{"formula": "tausonite (SrTiO3)", "case": "Ge atom occupying a Ti lattice site", "xc": "HSE06", "remark": "this charge state isn't settled", "nearest-neighbor Ge-O distance (charge state +2) [Å]": 1.78, "distance of the Ge atom from the lattice site, charge +2 [Å]": 0.26, "nearest-neighbor Ge-O distance (charge state 0) [Å]": 1.92, "distance of the Ge atom from the lattice site, charge 0 [Å]": 0.00}